* triclinic MnPbLi<sub>2</sub>Cl<sub>6</sub> [P-1, #2], spins parallel: CAM-B3LYP magnetic moment 0.50 μB/atom
* β-O [R-3m], -2% biaxial strain in the (0001) plane: HSEsol computed band gap 4.11 eV
* ScSb [Pm-3m]: HSEsol DOS near E<sub>F</sub> (about ±0.2 eV) 0.478 states/eV per atom
* orthorhombic ordered Mg<sub>0.4</sub>Zn<sub>0.6</sub>S [Imm2, #44], +0.5% uniaxial strain along [010]: MACE-MPA-0 (machine-learned potential) energy relative to the unstrained structure 0.115 meV atom⁻¹, tension-positive uniaxial stress 0.339 GPa
* trigonal Sn<sub>3</sub>Hf<sub>2</sub>S<sub>4</sub>Se<sub>6</sub> [P3m1, #156], -1.5% biaxial strain in the (0001) plane: TASK conduction-band effective mass 0.51 m_0
* orthorhombic Cu<sub>3</sub>Y<sub>3</sub>CdMg<sub>2</sub> [Amm2, #38]: HISS computed band gap 0.00 eV
* LiNa2AgO2 [I4/mmm]: r²SCAN conduction-band effective mass 1.35 m_0
* rhombohedral PtSe [R-3m, #166]: r2SCAN+rVV10 a 3.746 Å, c lattice constant 19.39 Å, D<sub>calc</sub> 11.59 g/cm3, average nearest-neighbor distance 2.440 Å
* LaSbS [P4/nmm]: PET-MAD-S 1.6 (machine-learned potential) K<sub>0</sub> 71 GPa
* cubic Ti<sub>3</sub>Ta<sub>5</sub> [Im-3m, #229], on the lattice of Ta5W3: r2SCAN-L DOS near E<sub>F</sub> (about ±0.2 eV) 1.758 states/eV per atom
* tetragonal AlIn<sub>8</sub> [I4/mmm, #139]: GGA-PBEsol (remark: doubtful) DOS near E<sub>F</sub> (about ±0.2 eV) 0.489 states/eV per atom
* LaRhTl4Si2 [P4/mmm]: PET-MAD-S 1.6 (machine-learned potential) (remark: doubtful: it relaxed to a cell whose proportions differ from the given one's by over 8%; without LO-TO splitting) highest Γ-point phonon frequency 470 cm⁻¹